Computed values

Ag<sub>2</sub>CdGeS<sub>3</sub>Se (Cm) | HISS | calculated min. direct gap: 1.960 eV
C<sub>18</sub>H<sub>8</sub>N<sub>4</sub>O<sub>2</sub> (C2/m) | DD-PBE0 | calculated min. direct gap: 3.699 eV
Ga<sub>6</sub>PAs<sub>5</sub> (C2), +2% uniaxial strain along [100] | HSE06 | calculated min. direct gap: 1.353 eV | orientationally averaged effective hole mass (harmonic average): 0.147 m0 | E<sub>strain</sub>: 3.046 meV/atom | σ (uniaxial, tension positive): 2.176 GPa
Sn<sub>2</sub>SiGe<sub>3</sub>Se<sub>12</sub> (P1) | LDA | calculated min. direct gap: 1.148 eV
SiZrTi<sub>2</sub>O<sub>8</sub> (P422) | HSE06 | calculated min. direct gap: 2.452 eV | median of the optical transition energies: 7.883 eV
sodium calcium cobalt hydride (NaCaCoH<sub>6</sub>) (F-43m), on the lattice of NaSrCoH6 | r2SCAN | calculated min. direct gap: 2.435 eV
Hf2RuPdAs2 (I-42d) | HSE03 | calculated min. direct gap: 0.765 eV
double perovskite Cs<sub>2</sub>NaYbCl<sub>6</sub> | r2SCAN (remark: 4f levels left out) | calculated min. direct gap: 5.992 eV